Calculated properties

* B/La co-doped rocksalt AlN with 4.17% B and 4.17% La on the cation sites, zero pressure, one Al$_{44}$B$_{2}$La$_{2}$N$_{48}$ SQS: r2SCAN+rVV10 (remark: not checked against measurements) a-axis lattice constant 4.126 Å
* zinc-blende ZnSe in F-43m, As on Se's site, in its lowest form at each charge: HSE06 hybrid DFT (remark: the spin is unsure; not checked against measurements) ε(+1/0) − E$_{VBM}$ at ΔV/V = -1.5% (hydrostatic) 0.225 eV, ε(+1/0) − E$_{VBM}$ at ΔV/V = +1.5% (hydrostatic) 0.432 eV, charge transition level ε(+1/0) relative to the VBM at -2% biaxial strain in the (001) plane, most favorable defect orientation 0.272 eV, charge transition level ε(+1/0) relative to the VBM at +2% biaxial strain in the (001) plane, most favorable defect orientation 0.387 eV, CTL (+1/0) from the valence band edge at -1% strain, [110] uniaxial loading, most favourable orientation 0.301 eV, CTL (+1/0) from the valence band edge at +1% strain, [110] uniaxial loading, most favourable orientation 0.342 eV
* MgO in Fm-3m, Hg on Mg's site, charge +2, spin 1, about Oh symmetry, nucleus: Mg with 6 O at 2.03 to 2.13 Å, 4.29 Å from the atom with the most spin, mean of 6 alike: HSE06 hybrid DFT C$_{Q}$(²⁵Mg) 2.10 MHz, quadrupolar asymmetry parameter η$_{Q}$ 0.00, spin density integrated over the atom's Voronoi cell 0.007 electrons, p contribution to the site's PAW-sphere spin magnetisation 0.001 electrons, atomic d spin population ρ$_{d}$ (PAW sphere) 0.002 electrons
* decomposition of CH$_{3}$CH$_{2}$OH* to CH$_{3}$CHOH* + H* on the (110) surface of molybdenum precovered with ethylbenzene at 1.7 molecules per square nanometer, 1.75 nm² cell, PhEt: ethylbenzene: RPBE//rev-vdW-DF2 (remark: the search may have missed a lower arrangement of the layer; the reactant is unbound in this method, so this means little) reaction barrier measured from the adsorbed reactant 1.11 eV
* hydroxylated wurtzite ZnO(0001) (5.6 bridging OH/nm²), O atom (bonded to O and 2 Zn of the surface) of adsorbed atomic O, adsorbate coverage of 0.92 per nm²: HSE06 ΔSCF on r2SCAN+rVV10 geometries (remark: the slab has an unscreened polarization field; the slab's own field lowers the top's lines by roughly 0.2 eV against the substrate's; a bond of the surface opens; less sure, as electrons probably drifted into a level that the hole pulls down) E$_{B}$(O 1s) (adsorbate-free surface E$_{vac}$ = 0, calibrated to one experimental line) 534.83 eV, O 1s core-level shift with respect to the substrate line 1.71 eV
* perovskite CaTiO$_{3}$ supercell of 8 formula units with 2 Ca replaced by Gd and another 1 Ca removed, cell relaxed to zero stress, most favorable configuration found, in space group Pm, pseudocubic coordinate system with a ≤ b ≤ c: DFT-LDA (remark: the same calculation in r2SCAN+rVV10 missed its lab check; the perovskite cell's tilts and polarity may come from its cation order; the cell is polar, so this may be a frozen ferroelectric's response) wavenumber of the soft transverse optical phonon polarised along a 130 cm-1, frequency of the soft mode polarized along b 108 cm-1, soft-mode frequency (E ∥ c) 178 cm-1, fractional soft-mode contribution to ε$_{ion}$ along a 0.16, relative contribution of the soft mode to the lattice dielectric constant along b 0.16, ratio of the soft-mode dielectric strength to the ionic permittivity along c 0.13
* a-InGaZnO (In:Ga:Zn = 2:3:1), O atom (bonded to 1 In and 2 Ga; 2.83 Å from the defect) at interstitial H (charge -1; as a hydroxyl; nearest metals Ga at 2.4 Å, Ga at 2.5 Å, In at 2.6 Å, Ga at 2.8 Å and In at 3.2 Å): r2SCAN meta-GGA (remark: such values missed their lab check; a learned potential made the glass; the structure isn't a minimum in HSE06; metals trap two of the electrons, and in HSE06 such forms are almost never as stable as charge +1) NQCC C_Q for ¹⁷O 5.02 MHz, η$_{Q}$ 0.21
* Si-O bond breaking by HF(aq) in SiO$_{2}$ modeled as a Si(OH)$_{2}$F-OSiH$_{3}$ cluster, associative pathway, 2 additional explicit waters, etchant concentration 1 mol/L: ωB97M-V/SMD//B3LYP-D4 (remark: this method missed its lab check) electronic energy of the product complex relative to the isolated reactants -45.0 kJ mol⁻¹
* wurtzite GaN in P63mc, O on N's site next to a vacancy of N, net spin 1 μB at charge +1 and 0 μB at charge 0: HSE06 hybrid DFT mass-weighted lattice relaxation ΔQ between the +1 and 0 charge states 2.80 amu^½ Å, maximum ionic displacement between the +1 and 0 charge states 0.15 Å
* single Pt adatom at a close-packed step on the Ni(100) surface: transition-state theory on r2SCAN+rVV10 with RPBE's prefactor (remark: this method missed its lab check on barriers) single-path rate of adatom descent at the step via the hopping mechanism at 25 °C 1.9e-15 s⁻¹, single-path rate of adatom descent at the step via the hopping mechanism at 100 °C 5.3e-10 s⁻¹, single-path rate of adatom descent at the step via the hopping mechanism at 250 °C 0.00084 s⁻¹, single-path rate of adatom descent at the step via the hopping mechanism at 400 °C 2.3 s⁻¹
* amorphous In-Zn-O with In:Zn = 1:3, O atom (neighbours Zn at 2.05 Å (which has 5 O), In at 2.13 Å (6 O), In at 2.14 Å (6 O), In at 2.28 Å (6 O); 2.55 Å from the defect) at an O vacancy holding one H (charge -1; as H on metal; the missing O was bonded to 1 In and 3 Zn; nearest metals Zn at 1.3 Å, In at 2.0 Å, Zn at 2.1 Å, Zn at 2.3 Å and Zn at 3.1 Å): HSE06 ΔSCF on r2SCAN geometries (remark: not checked against measurements; a learned potential made the glass; it may ionize in a larger cell; metals trap two of the electrons, and in HSE06 such forms are almost never as stable as charge +1; without the cell's charged background, about 0.2 eV higher per unit of positive charge) O 1s core-level binding energy shift relative to the O average in the defect-free film -0.57 eV
* Ge(100)-(2×1), with one SH and one H on each dimer, and every SH on the same side of the row, Mo atom (in ClMoO2; bonded to 2 O and Cl, and to S of the surface) of the adsorbed product of the step S-H* + MoO2Cl2 → S-MoO2Cl* + HCl, coverage 0.78 per nm²: r2SCAN on r2SCAN+rVV10 geometries (remark: the product may have lower forms) ground-state Bader charge of Mo 2.28 e